Crystal  Space group  Case  Theory  Energy of formation [eV]
Hf2CuSi4  #63  neutral missing silicon atom, site 4c at 0 0.48 0.25, Si-rich  DFT-r2SCAN  1.05
monoclinic NiCo2Se4  C2/m  neutral Se vacancy, site 4i at 0.13 0 0.46, Se-rich  DFT-r2SCAN  1.76